Computed values

Q: What does DFT-r2SCAN give for Zr6P2S in C2/m, #12?
A: The optical reflectivity R at 450 nm is 49 %, the optical reflectivity R at 550 nm is 50 %, the optical reflectivity R at 633 nm is 52 % and the optical reflectivity R at 650 nm is 53 %.

Task: estimate the DFT-r2SCAN result for Ti6PtAu in Pm-3, #200.
Answer: 11 component of the elastic stiffness tensor in Voigt notation 272 GPa, 12 component of the elastic stiffness tensor in Voigt notation 93.8 GPa and 44 component of the elastic stiffness tensor in Voigt notation 65.2 GPa